DFT results

* K3NaS2 (P21/m): HSEsol magnetic moment 0.00 μB/atom
* Pb2MnSiO6 (C2/c): r2SCAN+U magnetic moment 0.30 μB/atom
* YFe2O4 (R-3m): r2SCAN+U magnetic moment 0.00 μB/atom
* imiterite (Ag2HgS2) (P21/c): r2SCAN+rVV10 magnetic moment 0.00 μB/atom